crystal	space group	system	theory	remark	result
cubic perovskite strontium metasilicate	-	+3% strain along [110], no Poisson relaxation	PBEsol	-	energy relative to the unstrained cell 11.93 meV/atom; uniaxial stress, positive in tension 12.79 GPa
wurtzite indium arsenide	P63mc, No. 186	+2% strain applied along the [11-20] axis	r²SCAN	-	energy relative to the unstrained cell 2.676 meV/atom; uniaxial stress, positive in tension 1.486 GPa
PtRbO6Cl	P312, No. 149	-0.5% strain applied along the [0001] axis	SevenNet-0 (machine-learned potential)	-	energy relative to the unstrained cell 0.070 meV/atom; uniaxial stress, positive in tension -0.286 GPa
ZnGeP2	P-4m2	+1% biaxial strain in the (001) plane	PBEsol	-	energy relative to the unstrained cell 1.322 meV/atom; mean in-plane stress, positive in tension 1.291 GPa
BN	Fmm2	+1.8% shear strain between [001] and [010]	BEEF-vdW	doubtful: it relaxed to a cell whose proportions differ from the given one's by over 8%	energy relative to the unstrained cell -0.011 meV/atom; shear stress -0.023 GPa
ordered Cd0.5Zn0.5S0.5Se0.5	P3m1, No. 156	(0001) in-plane biaxial strain of -0.8%	r²SCAN	-	energy relative to the unstrained cell 1.053 meV/atom; mean in-plane stress, positive in tension -0.888 GPa
rhombohedral lanthanum aluminate	-	[1-100]–[11-20] shear strain: +0.75%	r2SCAN+SOC	doubtful: the cell may not be fully relaxed	energy relative to the unstrained cell 0.194 meV/atom; shear stress 0.834 GPa
SrO2	C2/c	-2.25% biaxial strain in the (001) plane	PET-OMat-S (machine-learned potential)	-	energy relative to the unstrained cell 6.135 meV/atom; mean in-plane stress, positive in tension -2.835 GPa